Calculated properties

silicon, (Au(Si) + Mn(i)) complex, charge -1, spin 5/2, about C3v symmetry, nucleus: Mn with 9 Si at 2.50 to 2.76 Å and 1 Au at 2.52 Å, part of the defect and with the most spin by r2SCAN on HSE06 geometries (remark: not checked against measurements; sensitive to the k-mesh) => quadrupole coupling eQVzz/h of ⁵⁵Mn -34.1 MHz
zincblende SiGe, Mn(Si), an ordered alloy, charge 0, spin 3/2, about C3v symmetry, nucleus: Mn with 4 Ge at 2.45 to 2.51 Å, part of the defect and with the most spin by DD-PBE0 on HSE06 geometries (remark: not checked against measurements; may be spin-contaminated; sensitive to the k-mesh; rough, as it's sensitive to the k-mesh) => quadrupole coupling eQVzz/h of ⁵⁵Mn -56.0 MHz
wurtzite GaN in P63mc, As on N's site next to Mn on Ga's site, charge +1, spin 3/2, about Cs symmetry, nucleus: Mn with 3 N at 1.89 to 1.90 Å and 1 As at 2.28 Å, part of the defect and with the most spin by HSE (remark: not checked against measurements) => quadrupole coupling eQVzz/h of ⁵⁵Mn -73.8 MHz, field-gradient asymmetry η 0.63